First-principles data

| formula | space group | case | functional | remark | optical absorption edge (taken at α = 1 μm⁻¹, SOC included) [eV] |
|---|---|---|---|---|---|
| LiBiSiO4 | Pnma | gap: HSE06, wavelength: 589, thickness: 500 | r2SCAN with spin-orbit coupling, by independent particles and with the shift to HSE06's gap, where absorption reaches 1 per μm | by direct transitions alone, 0.20 eV above the indirect gap | 4.25 |
| tetragonal BaTe3 | No. 113 | gap: HSE06, wavelength: 589, thickness: 500 | r2SCAN with spin-orbit coupling, by independent particles and with the shift to HSE06's gap, where absorption reaches 1 per μm | by direct transitions alone, 0.25 eV above the indirect gap | 1.65 |